AuFeZr2 [P4/mmm] / r²SCAN / absorptive part ε2 of the interband dielectric function averaged from 800 to 2500 nm: 39
La2Ni3InGe4 [P-4m2] / r²SCAN / absorptive part ε2 of the interband dielectric function averaged from 800 to 2500 nm: 24
Au2Pd7Ta3 [I4/mmm] / r²SCAN / absorptive part ε2 of the interband dielectric function averaged from 800 to 2500 nm: 18
IrCoFeNb [Pmmm] / r²SCAN / absorptive part ε2 of the interband dielectric function averaged from 800 to 2500 nm: 26
Cu5Pt6Ta [Cmmm] / r²SCAN / absorptive part ε2 of the interband dielectric function averaged from 800 to 2500 nm: 42
NiY2Ge4 [Amm2] / r²SCAN / absorptive part ε2 of the interband dielectric function averaged from 800 to 2500 nm: 26
Ga4YSr [I-4m2] / r²SCAN / absorptive part ε2 of the interband dielectric function averaged from 800 to 2500 nm: 16
Al3Au8Ag2 [Cmmm] / r²SCAN / absorptive part ε2 of the interband dielectric function averaged from 800 to 2500 nm: 45
BiSc6P2Te3 [C2/m] / r²SCAN / absorptive part ε2 of the interband dielectric function averaged from 800 to 2500 nm: 15
Ta6ZrC3S6 [C2/m] / r²SCAN / absorptive part ε2 of the interband dielectric function averaged from 800 to 2500 nm: 29
La2Ir2Te [P63/mmc] / r2SCAN+rVV10 / absorptive part ε2 of the interband dielectric function averaged from 800 to 2500 nm: 13
Hf2Ni3Zn2 [R-3m] / r²SCAN / absorptive part ε2 of the interband dielectric function averaged from 800 to 2500 nm: 36
ZrHfLaN3 [P2_1/m] / r²SCAN / absorptive part ε2 of the interband dielectric function averaged from 800 to 2500 nm: 22
InRh4MgSc2 [R-3m] / r²SCAN / absorptive part ε2 of the interband dielectric function averaged from 800 to 2500 nm: 41
BaAuAl2Si [I4mm] / r²SCAN / absorptive part ε2 of the interband dielectric function averaged from 800 to 2500 nm: 28
Ti4AgAu [P4/mmm] / r²SCAN / absorptive part ε2 of the interband dielectric function averaged from 800 to 2500 nm: 36
CoFe3Y2 [R-3m] / r²SCAN / absorptive part ε2 of the interband dielectric function averaged from 800 to 2500 nm: 39
WTaB2 [Amm2] / r²SCAN / absorptive part ε2 of the interband dielectric function averaged from 800 to 2500 nm: 32
Al7Cu2Hf3 [R-3m] / r²SCAN / absorptive part ε2 of the interband dielectric function averaged from 800 to 2500 nm: 43
Pu2ThC2 [R-3m] / r²SCAN / absorptive part ε2 of the interband dielectric function averaged from 800 to 2500 nm: 28
GaCu2Ni9 [P4/mmm] / r²SCAN / absorptive part ε2 of the interband dielectric function averaged from 800 to 2500 nm: 48
BaMnRuAs2 [I-4m2] / r²SCAN / absorptive part ε2 of the interband dielectric function averaged from 800 to 2500 nm: 15
NpB2 [P6/mmm] / r²SCAN / absorptive part ε2 of the interband dielectric function averaged from 800 to 2500 nm: 36
ScNdGe [I4/mmm] / r²SCAN / absorptive part ε2 of the interband dielectric function averaged from 800 to 2500 nm: 16